crystal & symmetry & case & theory & remark & result \\
\hline
(0001)-oriented α-tantalum hemicarbide surface & P3̄m1, No. 164 & - & BEEF-vdW, on RPBE's structures & - & ΔE_ads of O* (DFT, BEEF-vdW) -2.71 eV \\
(0001)-oriented hexagonal Fe₃Sn surface & - & - & BEEF-vdW, on RPBE's structures & - & ΔE_ads of O* (DFT, BEEF-vdW) -0.46 eV \\
(100)-oriented Rb₂Ir₃O₈ surface & C2/m, No. 12 & - & BEEF-vdW, on RPBE's structures & relaxed again into space group P-1 & ΔE_ads of O* (DFT, BEEF-vdW) 2.54 eV \\
(0001)-oriented Mg₄Rh₃Ag surface & R3̄m, No. 166 & - & BEEF-vdW, on RPBE's structures & - & ΔE_ads of O* (DFT, BEEF-vdW) -0.65 eV; BEEF-vdW adsorption energy of OOH 2.70 eV; oxygen adsorption energy minus OOH adsorption energy calculated with the BEEF-vdW functional -3.35 eV \\
(100)-oriented Cu₃Ru₄O₁₂ surface & Im3̄, No. 204 & - & BEEF-vdW, on RPBE's structures & - & ΔE_ads of O* (DFT, BEEF-vdW) 1.50 eV; BEEF-vdW adsorption energy of OOH 3.13 eV; oxygen adsorption energy minus OOH adsorption energy calculated with the BEEF-vdW functional -1.63 eV \\
(001)-oriented Zr₃Mn₂Ni₄ surface & P1̄, No. 2 & - & BEEF-vdW, on RPBE's structures & - & ΔE_ads of O* (DFT, BEEF-vdW) -2.30 eV \\
(110)-oriented ScRh₂Sb surface & Fm3̄m, No. 225 & slab: large & BEEF-vdW, on RPBE's structures & - & ΔE_ads of O* (DFT, BEEF-vdW) -0.92 eV \\